First-principles data

## Cu on Ga's site with added H near the interface of amorphous HfO2 on amorphous InGaZnO4, 3.1 Å into the amorphous InGaZnO4 from interface 1
DFT-HSE06 results
remark: one site in one model; not checked against measurements
binding energy (positive if bound) relative to interstitial H 5.8 Å into the amorphous InGaZnO4 (Fermi level at the VBM of amorphous InGaZnO4): 0.19 eV
binding energy (positive if bound) relative to interstitial H 5.8 Å into the amorphous InGaZnO4 (Fermi level at mid-gap of amorphous InGaZnO4): 0.62 eV
binding energy (positive if bound) relative to interstitial H 5.8 Å into the amorphous InGaZnO4 (Fermi level at the CBM of amorphous InGaZnO4): 0.62 eV